DFT results

We ran r2SCAN+rVV10 on VLi$_3$Se$_4$ (space group No. 215) and found that its κ$_{ph}$,a (300 K, r2SCAN BTE) is 1.00 W/(m·K), its κ$_L$ along b at room temperature (r2SCAN, phonon BTE) is 1.00 W/(m·K), its κ$_L$,c(300 K) from DFT (r2SCAN) + phonon BTE is 1.00 W/(m·K), its phonon MFP at 50% of cumulative κ$_L$ at room temperature from the Boltzmann transport equation with r2SCAN is 12.8 nm, its isotope-pure κ$_{ph}$ at room temperature, averaged over directions (BTE, r2SCAN) is 1.01 W/(m·K) and its relative weight of four-phonon processes in the scattering of heat-conducting phonons at room temperature (r2SCAN Boltzmann transport) is 48.0 %.